Computed values

Calculations on Cs₂HfS₃ (Cmcm, #63) with r2SCAN yield a bulk modulus B of 25 GPa. With G0W0 with the Bethe-Salpeter equation (from r²SCAN), we obtain for Ca₂GeO₄ (calcium orthogermanate) (Pnma, #62) (remark: estimated for the indirect exciton, with the direct one at 5.92 eV) a calculated E_g^opt (G0W0+BSE) of 5.77 eV. With r²SCAN+U+rVV10, we obtain for NiV₂O₆ (nickel metavanadate) (P1̄, #2) (remark: the magnetic order is undecided) a highest magnetic moment on any atom of 1.66 μB, a magnetic polarization J of 0.24 T and an energy change from FM to the most stable non-FM ordering of -1 meV per magnetic atom. Calculations on Li₂B₂Se₅ (Cmcm, #63) (gap: HSE06, wavelength: 589, thickness: 500) with r²SCAN with independent particles and HSE06's gap yield a difference in optical absorption threshold between polarizations of 0.24 eV, an optical absorption coefficient α at 589 nm of 0.00 per μm, a theoretical maximum solar cell efficiency for a film 500 nm thick of 3.4 %, an electronic contribution to the relative permittivity at the independent-particle level of 5.20 and an Abbe number of 10.7. With r²SCAN+rVV10, we obtain for CsRbSe₃ (Cmc2₁, #36) a bulk modulus B of 17 GPa. With r2SCAN, we obtain for DyFe₆GaGe₅ (P6̄m2, #187) a bulk modulus B of 128 GPa. Calculations on NaBS2 (R-3c) with HSE06 yield a calculated band gap E_g of 3.4 eV. Calculations on Ba₂Ca₂P₂O (I4/mmm, #139) with diffusion Monte Carlo on cohesion (with LDA's fixed nodes) yield an E_coh (DMC) of 4.20 eV atom⁻¹. With r²SCAN+rVV10, we obtain for the Bi₂TiO₅(010) surface (Cmc2₁, #36) a specific surface energy of 0.9 J/m2. With r2SCAN, we obtain for the ScNi₂(111) surface (Fd3̄m, #227) (no spin) a specific surface energy of 2.1 J/m2. Calculations on the CaNi₃Zn₂(112̄1) surface (P6/mmm, #191) (no spin) with r2SCAN yield a specific surface energy of 1.5 J/m2. Calculations on (NH₄)₂S₅ (P2₁/c, #14) with r²SCAN+rVV10 yield a crystal density of 1.70 g/cm^3, an energy relative to competing phases of -24 meV per atom and a cohesion energy of 3.21 eV atom⁻¹.